Simulation summary

crystal & case & method & remark & ionization potential [eV] \\
\hline
CaZnCl4 & two-dimensional crystal, +1.5% in-plane biaxial strain & PBE+D4 & - & 8.0 \\
Cr2F3Cl3 & two-dimensional crystal, in-plane uniaxial ε = +2.4%, ⊥ shortest lattice translation & r2SCAN & doubtful & 7.1 \\